{"formula": "Zn2SSe", "sg": "Cmc21", "xc": "r2SCAN+D4", "remark": "doubtful: it includes the strain energy of another functional's geometry", "energy per atom referenced to the Pm atomic arrangement [meV/atom]": 1.960}
{"formula": "orthorhombic SrCa3SiGe", "sg": "Pmc2_1", "xc": "PBEsol", "energy per atom referenced to the Pm atomic arrangement [meV/atom]": 0.480}
{"formula": "Fe2S3N", "sg": "C2/m", "case": "C2/m order with 0% unlike pairs", "xc": "HSE06", "remark": "doubtful: it includes the strain energy of another functional's geometry", "energy per atom referenced to the Pm atomic arrangement [meV/atom]": 16.55}
{"formula": "triclinic In3GaTeSe2S", "sg": "P1", "xc": "PET-OMAD-S (machine-learned potential)", "remark": "doubtful: it includes the strain energy of another functional's geometry", "energy per atom referenced to the Pm atomic arrangement [meV/atom]": 7.840}
{"formula": "monoclinic InBiSb2S3Te3", "sg": "Cm", "case": "Cm-ordered, unlike-pair fraction 100%", "xc": "r²SCAN", "remark": "doubtful: it includes the strain energy of another functional's geometry", "energy per atom referenced to the Pm atomic arrangement [meV/atom]": -8.878}
{"formula": "rhombohedral Ga4TeSe3", "sg": "R3m", "xc": "LDA", "remark": "doubtful: it includes the strain energy of another functional's geometry", "energy per atom referenced to the Pm atomic arrangement [meV/atom]": -4.556}
{"formula": "monoclinic Hg4Se3S", "sg": "Cm", "xc": "HSE06+D3(BJ)", "remark": "doubtful: it includes the strain energy of another functional's geometry", "energy per atom referenced to the Pm atomic arrangement [meV/atom]": 0.560}
{"formula": "triclinic BaSrH2Br4", "sg": "P1", "case": "P1-ordered, unlike-pair fraction 50%", "xc": "HSE06", "energy per atom referenced to the Pm atomic arrangement [meV/atom]": 4.846}
{"formula": "Y2CuAgSe4", "sg": "C2/m", "case": "C2/m order with 0% unlike pairs", "xc": "HSE06", "energy per atom referenced to the Pm atomic arrangement [meV/atom]": 4.071}
{"formula": "monoclinic Tl-In-Sn-Bi compound TlInSn2Bi2", "sg": "Pc", "xc": "PBEsol", "energy per atom referenced to the Pm atomic arrangement [meV/atom]": -0.148}
{"formula": "monoclinic hafnium titanium rhodium silicide Hf3TiRh4Si4", "sg": "Cm", "xc": "HSE06", "remark": "doubtful: it includes the strain energy of another functional's geometry", "energy per atom referenced to the Pm atomic arrangement [meV/atom]": 1.019}
{"formula": "orthorhombic magnesium zinc oxide MgZnO2", "sg": "Pmn2_1", "xc": "LDA", "energy per atom referenced to the Pm atomic arrangement [meV/atom]": 0.581}